rhombohedral Bi3Se4(0001) on top of cubic CdS(111)A was studied in r²SCAN+rVV10 with HSE06 band edges (remark: this method failed a lab check: a barrier's change between two metals on one substrate), where its electron barrier height equals 0.02 eV and its hole barrier height equals 2.09 eV. hexagonal Ni3N(0001) on top of trigonal Ag2BaS2(0001) was studied in r²SCAN+rVV10 with HSE06 band edges (remark: this method failed a lab check: a barrier's change between two metals on one substrate), where its electron barrier height equals 0.31 eV and its hole barrier height equals 1.68 eV. Within r²SCAN with HSE06 band edges, the Pd2As/β-Ga2O3(100) metal-semiconductor junction (remark: this method failed its lab check) is found to have an electron barrier height of 0.77 eV and a hole barrier height of 3.41 eV. Within r²SCAN+rVV10 with HSE06 band edges, Ag(111) on top of Hf-terminated SrHfO3(010) is found to have an electron barrier height of 2.58 eV. Tl(0001) on Li-ended LiAlO2(101) (γ-LiAlO2 structure) was studied in r²SCAN+rVV10 with HSE06 band edges, where its electron barrier height equals 2.86 eV. tetragonal Sn(100) on top of cubic MgAl2O4(110) was studied in r²SCAN+rVV10 with HSE06 band edges (remark: this method failed a lab check: a barrier's change between two metals on one substrate), where its electron barrier height equals 3.44 eV and its hole barrier height equals 3.83 eV. Within r²SCAN with HSE06 band edges, the PtSi/Si(111) metal-semiconductor junction, with interfacial Li (remark: this method failed its lab check) is found to have an electron barrier height of 0.63 eV and a hole barrier height of 0.49 eV. Within r²SCAN+rVV10 with HSE06 band edges, bcc Ra(110) on top of cubic InAs(110) (remark: this method failed a lab check: a barrier's change between two metals on one substrate) is found to have an electron barrier height of -0.36 eV and a hole barrier height of 0.65 eV. Within r²SCAN with HSE06 band edges, the GdSi/Si(001) metal-semiconductor junction, with interfacial P (remark: this method failed its lab check; 4f levels left out) is found to have an electron barrier height of 0.38 eV and a hole barrier height of 0.74 eV. Within r²SCAN+rVV10 with HSE06 band edges, hexagonal La(0001) on top of cubic BAs(110) (remark: this method failed a lab check: a barrier's change between two metals on one substrate) is found to have an electron barrier height of 1.38 eV and a hole barrier height of 0.37 eV. Ni(111) on top of HfGeO4(001) was studied in r²SCAN+rVV10 with HSE06 band edges, where its electron barrier height equals 2.25 eV. Pnnm Pd2B(110) on P212121 KAs(001) was studied in r²SCAN+rVV10 with HSE06 band edges (remark: this method failed a lab check: a barrier's change between two metals on one substrate), where its electron barrier height equals 0.82 eV and its hole barrier height equals 0.53 eV. the 1T-TaSe2/monolayer InSe junction was studied in r²SCAN+rVV10 with HSE06 band edges (remark: this method failed a lab check: a barrier's change between two contacts, against spectra), where its electron barrier height equals 0.76 eV and its hole barrier height equals 1.652 eV. the ScPd2Ga/SiGe(001) metal-semiconductor junction was studied in r²SCAN with HSE06 band edges (remark: this method failed its lab check), where its electron barrier height equals 0.35 eV and its hole barrier height equals 0.68 eV. amorphous Sc0.8Al0.2O1.5 on Si was studied in r²SCAN with hybrid band edges (remark: a learned potential made the glass; this method failed its lab check), where its conduction band discontinuity ΔEc (positive if higher in the insulator) equals 1.473 eV and its valence band discontinuity ΔEv (positive if higher in the semiconductor) equals 3.447 eV. Within r²SCAN+rVV10 with HSE06 band edges, orthorhombic NiSi(001) on top of cubic ZnSe(110) (remark: this method failed a lab check: a barrier's change between two metals on one substrate) is found to have an electron barrier height of 1.14 eV and a hole barrier height of 1.20 eV. Within r²SCAN+rVV10 with HSE06 band edges, cubic TaN(100) on top of tetragonal TeO2(101) (remark: this method failed a lab check: a barrier's change between two metals on one substrate) is found to have an electron barrier height of 1.20 eV and a hole barrier height of 2.93 eV. CsCl-type NdHg(100) on top of tetragonal CdSiAs2(101) was studied in r²SCAN+rVV10 with HSE06 band edges (remark: this method failed a lab check: a barrier's change between two metals on one substrate; 4f levels left out), where its electron barrier height equals 0.36 eV and its hole barrier height equals 1.09 eV. Within r²SCAN with HSE06 band edges, the YPt3/GaN(000-1) metal-semiconductor junction (remark: this method failed its lab check) is found to have an electron barrier height of 0.32 eV and a hole barrier height of 2.84 eV. fcc Th(110) on top of cubic LuNiSb(110) was studied in r²SCAN+rVV10 with HSE06 band edges (remark: this method failed a lab check: a barrier's change between two metals on one substrate), where its electron barrier height equals 0.22 eV and its hole barrier height equals 0.13 eV. hexagonal VB2(10-12) on top of trigonal Hf2N2S(0001) was studied in r²SCAN+rVV10 with HSE06 band edges (remark: this method failed a lab check: a barrier's change between two metals on one substrate), where its electron barrier height equals 0.43 eV and its hole barrier height equals 1.32 eV. Within r²SCAN+rVV10 with HSE06 band edges, cubic Ti2C(100) on top of cubic GeTe(100) (remark: this method failed a lab check: a barrier's change between two metals on one substrate) is found to have an electron barrier height of 0.28 eV and a hole barrier height of 0.00 eV. fcc Al(110) on top of orthorhombic LaScO3(100) was studied in r²SCAN+rVV10 with HSE06 band edges (remark: this method failed a lab check: a barrier's change between two metals on one substrate), where its electron barrier height equals 1.98 eV and its hole barrier height equals 3.86 eV. the TaB2/GaAs(001) metal-semiconductor junction was studied in r²SCAN with HSE06 band edges (remark: this method failed a lab check: a barrier's change between two contacts on one III–V crystal; this method failed a lab check: a barrier's change between two nitrides or other such compounds on Si or Ge), where its electron barrier height equals 0.56 eV and its hole barrier height equals 0.67 eV. P4/mmm TiAl(001) on P-1 Nb2Se9(001) was studied in r²SCAN+rVV10 with HSE06 band edges (remark: this method failed a lab check: a barrier's change between two metals on one substrate), where its electron barrier height equals 0.25 eV and its hole barrier height equals 1.24 eV. I4/m Ta4N5(001) on Fm-3m CaSe(100) was studied in r²SCAN+rVV10 with HSE06 band edges (remark: this method failed a lab check: a barrier's change between two metals on one substrate), where its electron barrier height equals 0.36 eV and its hole barrier height equals 2.49 eV. the Mg3La/AlGaN2(0001) metal-semiconductor junction was studied in r²SCAN with HSE06 band edges (remark: this method failed its lab check), where its electron barrier height equals 0.92 eV and its hole barrier height equals 3.26 eV. Within r²SCAN+rVV10 with HSE06 band edges, cubic LaS(100) on top of cuprite Cu2O(110) (remark: this method failed a lab check: a barrier's change between two metals on one substrate) is found to have an electron barrier height of 0.36 eV and a hole barrier height of 1.60 eV. Within r²SCAN+rVV10 with HSE06 band edges, R-3c Ti2O3(0001) on P-3m1 Pr2O2S(0001) (remark: this method failed a lab check: a barrier's change between two metals on one substrate; 4f levels left out) is found to have an electron barrier height of 0.85 eV and a hole barrier height of 3.02 eV. Within r²SCAN+rVV10 with HSE06 band edges, Nb(110) on top of AlN(10−10) is found to have an electron barrier height of 2.72 eV. Within r²SCAN with HSE06 band edges, the RhGa/c-BN(001) metal-semiconductor junction (remark: this method failed its lab check) is found to have an electron barrier height of 2.99 eV and a hole barrier height of 2.79 eV. Within r²SCAN with HSE06 band edges, the WRh3/β-Ga2O3(100) metal-semiconductor junction (remark: this method failed its lab check) is found to have an electron barrier height of 0.29 eV and a hole barrier height of 3.89 eV.